Computed values

When K3MnO3 (space group P21/c) (element: Mn) is calculated with PBEsol+U+V (U and V by linear response), the band gap by PBEsol+U+V is 2.11 eV.